DFT results

When the N_O-v_Sc complex in cubic Sc2O3 in Ia-3 (C1 geometry, q = +1) is calculated with r²SCAN, the mean distance from N to 2 O neighbours (for the defect's N) is 1.371 Å and the net spin moment is 1 μB.